First-principles data

alpha-Al2O3 [R-3c], Cl on O's site next to Mg on Al's site, charge +1, spin 1/2, about C1 symmetry, nucleus: Al with 5 O at 1.77 to 2.02 Å and 1 Cl at 2.26 Å, 2.02 Å from the atom with the most spin by DD-PBE0 on HSE06 geometries (remark: this charge is never the stable one; the isotropic part lacks core polarization) → a_iso(²⁷Al) -10.2 MHz, ²⁷Al anisotropic hyperfine constant b (A∥ = a + 2b) 0.85 MHz
AlN (aluminum nitride), complex of Y at the Al position and a N interstitial, charge +2, spin 1/2, about C1 symmetry, nucleus: Al with 5 N at 1.86 to 2.14 Å and 2 Al at 2.61 to 2.62 Å, 1.88 Å from the atom with the most spin by DD-PBE0 on HSE06 geometries (remark: the isotropic part lacks core polarization) → a_iso(²⁷Al) 3.19 MHz, ²⁷Al anisotropic hyperfine constant b (A∥ = a + 2b) 3.97 MHz